Computed values

crystal; symmetry; functional; bulk modulus B_0 [GPa]
ScBr3 (scandium(III) bromide); P63/mcm, No. 193; r²SCAN+rVV10; 14
ReSnO3; R-3, No. 148; r²SCAN+rVV10; 53
Ca2AgNi2As3O12; P21/c, No. 14; r²SCAN+U; 106
Mn2GeO6; P42/mnm; r²SCAN+U; 249
ZnYSi; P63/mmc, No. 194; r²SCAN; 93
WDy6O12; P21/c, No. 14; r²SCAN; 153
ScMg3O4; Pm-3m, No. 221; r²SCAN; 151
HoScS3; Pnma; r²SCAN; 82
Mg3As2 (trimagnesium diarsenide); I41/acd, No. 142; r²SCAN+rVV10; 54
Mn2NSe; Cmcm, No. 63; r²SCAN; 33
Ir3CsTe8; C2/m, No. 12; r²SCAN; 22
PtFeKO4; P-1, No. 2; r²SCAN+U; 75
Pr23Ir7Tl4; P63mc; r²SCAN; 58
Ga2Ca2TeO8; C2/m, No. 12; r²SCAN; 123
TlCuCd2Sb2Se4S2; I-42m; r²SCAN; 27
Cd4Ba9Sb8Te; Imm2, No. 44; r²SCAN+rVV10; 31